Computed values

We ran r²SCAN with semicore states on an O atom (bonded to 2 In and 1 Ga at 1.81 to 2.20 Å) in amorphous InGaZnO₄ cooled from the melt at 3 K/ps (defect-free, melt-quenched sample 4) (remark: such values missed their lab check; a learned potential made the glass) and found that its quadrupole coupling C_Q of ¹⁷O is 3.60 MHz.